Within DFT (PBE), tetragonal zinc fluoride is found to have a magnetic moment of 0.00 μB/atom.
lithium cobalt silicate (No. 82) (double counting: following, kelvin: 1200) was studied in PBEsol+DMFT at 1200 K, paramagnetic, where its DMFT spectral gap in the paramagnetic state equals 5.0 eV, its max. long-lived local moment mz (DMFT, PM phase) equals 2.9 μ_B and its maximum DMFT instantaneous local moment √⟨m_z²⟩ equals 2.90 μ_B.
TiHgB (No. 164) was studied in DFT (PBE), where its heat of formation equals -0.55 eV/atom.
Within r2SCAN+rVV10, CaMgTe₂ (No. 122) is found to have a magnetic moment of 0.00 μB/atom.